interstitial hydrogen in amorphous InGaZnO₄, mean across samples / HISS + transition-state theory with r2SCAN prefactors (remark: a learned potential made the glass; the activation energy is too high, to judge by measurements) / log₁₀(D / cm² s⁻¹) in charge state +1 at 100 °C -20.2 / log₁₀(D / cm² s⁻¹) in charge state +1 at 200 °C -16.2 / log₁₀(D / cm² s⁻¹) in charge state +1 at 300 °C -13.6 / log₁₀(D / cm² s⁻¹) in charge state +1 at 400 °C -11.8
a-Ga-Zn-O (Ga:Zn = 1:2) containing an H_i defect, mean across samples / r2SCAN + transition-state theory (remark: a learned potential made the glass; the activation energy is too high, to judge by measurements) / log₁₀(D / cm² s⁻¹) at 100 °C for EF = E_CBM, including trapping at q = -1 -18.7 / log₁₀(D / cm² s⁻¹) at 200 °C for EF = E_CBM, including trapping at q = -1 -15.0 / log₁₀(D / cm² s⁻¹) at 300 °C for EF = E_CBM, including trapping at q = -1 -12.7 / log₁₀(D / cm² s⁻¹) at 400 °C for EF = E_CBM, including trapping at q = -1 -11.0